Calculated properties

| Crystal | Space group | System | Functional | Remark | Result |
|---|---|---|---|---|---|
| trigonal Al6PSb5 | P3m1 | - | r2SCAN | - | CBM effective mass 0.19 m0 |
| tetragonal ordered CdS0.25Se0.5Te0.25 | I-4 | - | LDA | doubtful: it includes the strain energy of another functional's geometry | heat of formation -0.51 eV atom⁻¹ |
| LaRu2Si2B | P4/mmm | on the lattice of LaRu2Al2B | BEEF-vdW | - | DOS within ~0.2 eV of EF 0.502 states/eV per atom |
| Pb3MgS4 | Amm2 | - | PBEsol | doubtful | one-third of the trace of the high-frequency dielectric tensor 12.47; zero-frequency electronic refractive index (directional average) 3.531 |
| Cs2TeO3 | P321 | - | r2SCAN+D3(BJ) | - | volume 26.0 Å3/atom |
| orthorhombic Ti3MoCN | Imm2 | - | MACE-MPA-0 (machine-learned potential) | - | lowest Γ-point phonon frequency excluding acoustic modes (imaginary reported as negative) 136.8 cm-1 |
| monoclinic PbCdSn2Se4 | P2/m | -1.5% uniaxial deformation along [100] | HISS | - | volume 26.3 Å3/atom |
| tetragonal LiZn2AlO4 | I-42m | - | AM05 | - | theoretical lowest direct band-gap energy E_dir 2.539 eV |